{"formula": "BaEuI2F2", "sg": "P4mm", "xc": "r2SCAN+rVV10", "magnetisation μ0M [T]": 0.51}
{"formula": "PuCuAsO", "sg": "#129", "xc": "r²SCAN", "magnetisation μ0M [T]": 0.79, "spin polarization ratio at the Fermi level [%]": 74}
{"formula": "Ba2UBe2P4", "sg": "#12", "xc": "r²SCAN", "magnetisation μ0M [T]": 0.11, "spin polarization ratio at the Fermi level [%]": 79}
{"formula": "Sr2LuRhO6", "sg": "#14", "xc": "r²SCAN", "magnetisation μ0M [T]": 0.18, "spin polarization ratio at the Fermi level [%]": -100}
{"formula": "CuNpCl5", "sg": "#15", "xc": "r2SCAN+U+rVV10", "magnetisation μ0M [T]": 0.18}
{"formula": "Y5PtIn4", "sg": "#123", "xc": "r²SCAN", "magnetisation μ0M [T]": 0.007, "spin polarization ratio at the Fermi level [%]": -1}
{"formula": "Ni4Ir3Zn", "sg": "C2/m", "xc": "r²SCAN", "magnetisation μ0M [T]": 0.39, "spin polarization ratio at the Fermi level [%]": -27}
{"formula": "Tl2HgPaBr6", "sg": "#1", "xc": "r2SCAN+rVV10", "magnetisation μ0M [T]": 0.032}